r²SCAN+rVV10 shifted to the HSE06 gap gives C23H15BrO [P21] a direct absorption edge (α = 1 μm⁻¹) of 3.17 eV, a calculated onset energy in excess of the band gap Eg of 0.09 eV, a direct absorption edge (α = 10 μm⁻¹) of 3.31 eV, a linear absorption coefficient (direct transitions, 589 nm) of 0.00 per μm and an ideal solar cell efficiency η (thickness L = 0.5 μm, direct absorption) of 2.9 %.
r²SCAN gives Ag2Au7Al2 [Imm2] an unscreened intraband plasma energy of 6.25 eV, a minimum unscreened plasma energy over polarizations of 5.67 eV, a localized surface plasmon resonance quality factor −ε1/ε2 at 633 nm of 1.5, an opaque-surface solar absorptance α_sol of 22 %, a luminous transmittance T_lum for a 10 nm thin film of 32 % and a hyperbolic window width of 0.00 eV.
r²SCAN predicts that tetragonal ZrTiPt6 [P4/mmm, #123] has a plasma frequency of 2.09 eV, a root-mean-square Fermi velocity of 3.91 ×10⁵ m/s, a product of resistivity and mean free path of 53.3 ×10⁻¹⁶ Ω m², a lowest plasma frequency ωp of 2.04 eV, a highest plasma frequency ωp in any direction of 2.12 eV and a product of resistivity and electron mean free path along the most favourable axis of 51.2 ×10⁻¹⁶ Ω m².
r²SCAN predicts that tetragonal U2Co2Al [P4/mbm, #127] has a saturation magnetization of 0.42 T and a spin polarisation at the Fermi level of 11 %.
r²SCAN+rVV10 predicts that monoclinic TlGdP2S6 [P2_1, #4] has a local magnetic moment on Gd of 7.00 μ_B.
r²SCAN gives orthorhombic SrCa2Ga2Si2 [Immm, #71] an imaginary dielectric function ε2 (interband only) at 3 eV of 14 and an imaginary dielectric function ε2 (interband only) at 5 eV of 7.1.
HSE06 predicts that trigonal Mn5S6 [P-31c, #163] has a calculated band gap of 0.00 eV.
r²SCAN gives cubic Pd13Te3 [Fd-3m, #227] a Pd 4d partial density of states at the Fermi level per eV per Pd atom of 0.43, a Te 5s partial density of states at the Fermi level per eV per Te atom of 0.11 and a Te 5p partial density of states at the Fermi level per eV per Te atom of 0.50.
r²SCAN predicts that hexagonal YPd6Ge4 [P-6m2, #187] has a plasma frequency of 3.08 eV, a root-mean-square Fermi velocity of 4.02 ×10⁵ m/s, a product of resistivity and mean free path of 24.1 ×10⁻¹⁶ Ω m², a lowest plasma frequency ωp of 2.92 eV, a highest plasma frequency ωp in any direction of 3.38 eV and a product of resistivity and electron mean free path along the most favourable axis of 18.1 ×10⁻¹⁶ Ω m².
r²SCAN gives tetragonal LaMg5Ag4 [P4/mmm, #123] an unscreened intraband plasma energy of 5.65 eV, a minimum unscreened plasma energy over polarizations of 4.13 eV, a position of the lowest plasmon resonance of 8.97 eV, a localized surface plasmon resonance quality factor −ε1/ε2 at 633 nm of 1.0, an opaque-surface solar absorptance α_sol of 22 % and a luminous transmittance T_lum for a 10 nm thin film of 23 %.
r²SCAN gives Cs2K3OsO6 [C2/m] a magnetic moment of 0.00 μB/atom.
r²SCAN+rVV10 predicts that monoclinic C26H39Cl2DyN2O4 [C2, #5] has a distance between the nearest hydrogen and carbon atoms of 1.08 Å, a distance between the nearest nitrogen and carbon atoms of 1.30 Å, a distance between the nearest carbon and oxygen atoms of 1.34 Å, a smallest carbon–carbon separation d_min of 1.39 Å, a distance between the nearest dysprosium and carbon atoms of 2.41 Å and a distance between the nearest dysprosium and chlorine atoms of 2.61 Å.
r²SCAN gives orthorhombic LaZn2AsN [Cmcm, #63] a number of 5d electrons per lanthanum atom in filled states of 1.7, a normalized first moment of the occupied La 5d projected density of states about EF of -3.52 eV, a number of 4f electrons per lanthanum atom in filled states of 0.2, a normalized first moment of the occupied La 4f projected density of states about EF of -2.52 eV, a number of 3d electrons per zinc atom in filled states of 9.9 and a normalized first moment of the occupied Zn 3d projected density of states about EF of -8.20 eV.
r²SCAN+SOC predicts that Li2MgZnCl6 [R3] has a hole-band spin splitting of 25 meV and a conduction band spin-splitting energy of 0.00 meV.
r²SCAN gives hexagonal Ti3NiRh2Ga3 [P-62m, #189] a number of 4s electrons per gallium atom in filled states of 1.2, a normalized first moment of the occupied Ga 4s projected density of states about EF of -7.03 eV, a number of 4p electrons per gallium atom in filled states of 2.5 and a normalized first moment of the occupied Ga 4p projected density of states about EF of -3.21 eV.
r²SCAN predicts that tetragonal Y2HfIr4Ga3 [P-4m2, #115] has a reflectance at a wavelength of 450 nm of 52 %, a reflectance at a wavelength of 550 nm of 46 %, a reflectance at a wavelength of 633 nm of 49 % and a reflectance at a wavelength of 650 nm of 50 %.
r²SCAN+rVV10 gives In3AsSe2S [Pmn21] a me* (DOS) of 0.13 m₀, a conduction-band effective DOS at 300 K of 1.1e+18 cm^-3, a CB1–CB2 separation of 1.00 eV, an effective mass of holes of 1.0 m₀, a density of states effective mass of holes of 2.1 m₀ and a Nv at 300 K of 7.8e+19 cm^-3.
r²SCAN gives orthorhombic HfGaSn [Cmcm, #63] an imaginary dielectric function ε2 (interband only) at 0.5 eV of 28, an imaginary dielectric function ε2 (interband only) at 0.75 eV of 19, an imaginary dielectric function ε2 (interband only) at 1 eV of 21, an imaginary dielectric function ε2 (interband only) at 1.25 eV of 26, an imaginary dielectric function ε2 (interband only) at 1.5 eV of 23 and an imaginary dielectric function ε2 (interband only) at 2 eV of 30.
r²SCAN gives Rh3Cu [C2/m] a mean atomic volume of 13.3 Å3/atom.
r²SCAN gives tetragonal Zr4AgAu [P4/mmm, #123] an elastic shear modulus of 44.6 GPa, a modulus of elasticity of 119 GPa, a Poisson's ratio (μ) of 0.33, a crystallographic density Dx of 8.73 g cm⁻³, a hydrostatic bulk modulus of 117 GPa and an elastic anisotropy index Aᵁ of 1.0.
r²SCAN predicts that orthorhombic AlCrS3 [Pnma, #62] has a mean atomic volume of 20.6 Å3/atom.
r²SCAN gives rhombohedral Cu2MgSe2 [R-3m, #166] a number of 3d electrons per copper atom in filled states of 9.8, a centroid of the occupied Cu 3d PDOS (E_VBM = 0) of -2.12 eV, a number of 4p electrons per selenium atom in filled states of 5.1 and a centroid of the occupied Se 4p PDOS (E_VBM = 0) of -3.78 eV.
r²SCAN predicts that orthorhombic Ca3Ga2Si3 [Cmcm, #63] has a CIELAB lightness L* of 72, an a* of -2, a CIELAB b* of -2 and a CIELAB chroma C* of 3.
r²SCAN predicts that hexagonal Ta4GaGeC2 [P-6m2, #187] has an average Ta Bader charge of 1.43 e, an average Ga Bader charge of -0.73 e, an average Ge Bader charge of -0.97 e and an average C Bader charge of -2.01 e.